At the r²SCAN level, Pb2Zn2S3Te in P3m1 shows a heat of formation of -0.6 eV/atom.
At the GGA-PBEsol level, CdHg4STe4 in Imm2 shows a heat of formation of -0.2 eV/atom.
At the PET-OMat-S (machine-learned potential) level, ordered Ba0.5Sr0.5Mg2 in Imm2 shows a heat of formation of 0.0 eV/atom.
According to LDA, RbLi2InCl6 in R-3 (remark: doubtful: it includes the strain energy of another functional's geometry) has a heat of formation of -1.8 eV/atom.
According to WC, RhNi2Al3 in P-3m1 (remark: doubtful: it includes the strain energy of another functional's geometry) has a heat of formation of -0.8 eV/atom.
At the TPSS level, Sr3AsBi in Pmmn (remark: doubtful: it includes the strain energy of another functional's geometry) shows a heat of formation of -1.1 eV/atom.
According to r²SCAN, In3Ga2As2Sb3 in R3m has a heat of formation of -0.3 eV/atom.
According to GGA-PBEsol, BaAgI2Br in C2 has a heat of formation of -1.4 eV/atom.
At the GGA-PBEsol level, TaVN2 in Pmn21 shows a heat of formation of -0.9 eV/atom.
At the LAK level, LaCuAl6 in P4/mmm shows a heat of formation of -0.3 eV/atom.
At the r²SCAN level, HfZrPtSe6 in P3m1 (remark: doubtful: it includes the strain energy of another functional's geometry) shows a heat of formation of -1.2 eV/atom.
According to WC, CsAu3S2 in P-3m1 (remark: doubtful: it includes the strain energy of another functional's geometry) has a heat of formation of -0.4 eV/atom.
At the GGA-PBEsol level, RhPtAl2 in Fm-3m shows a heat of formation of -1.0 eV/atom.
According to GGA-PBEsol, FrPtO2 in Cmcm has a heat of formation of -0.9 eV/atom.
At the PET-MAD-S 1.6 (machine-learned potential) level, Ti5Mo3 in P4/mmm shows a heat of formation of -0.1 eV/atom.
According to PET-OMat-S (machine-learned potential), ZnAl2GeN4 in I-42m has a heat of formation of -0.8 eV/atom.
According to AM05, TaPt4 in I4/m (remark: doubtful: it includes the strain energy of another functional's geometry) has a heat of formation of -0.6 eV/atom.
According to GGA-PBEsol, TaCu in Pmmn has a heat of formation of 0.1 eV/atom.
According to GGA-PBEsol, Cd2Mg3ZnTe6 in P1 has a heat of formation of -0.6 eV/atom.
At the GGA-PBEsol level, Hg4BeS4Te in Imm2 shows a heat of formation of -0.3 eV/atom.
At the rVV10 level, InGa3Te3Se in P3m1 shows a heat of formation of -0.4 eV/atom.
At the r²SCAN level, LaIrSiC in P4/nmm shows a heat of formation of -0.8 eV/atom.
According to r²SCAN, CaLaIr2 in Fm-3m has a heat of formation of -0.4 eV/atom.
According to r2SCAN+SOC, Cu7Ga in Fm-3m has a heat of formation of -0.1 eV/atom.